europium palladium phosphide EuPd2P2 in I4/mmm / r²SCAN / average Bader volume per Eu atom 17.7 Å3 / average Bader volume per Pd atom 17.0 Å3 / average Bader volume per P atom 17.0 Å3
VOF in Ama2 / r2SCAN+U / average Bader volume per V atom 8.2 Å3 / average Bader volume per O atom 12.9 Å3 / average Bader volume per F atom 11.9 Å3
MnCrTi3P6O24 in P1 / r2SCAN+U / average Bader volume per Mn atom 11.8 Å3 / average Bader volume per Cr atom 6.9 Å3 / average Bader volume per Ti atom 6.7 Å3 / average Bader volume per P atom 2.8 Å3 / average Bader volume per O atom 15.7 Å3
copper nickel telluride CuNi2Te3 in P21/m / r2SCAN+rVV10 / average Bader volume per Cu atom 13.1 Å3 / average Bader volume per Ni atom 12.1 Å3 / average Bader volume per Te atom 29.9 Å3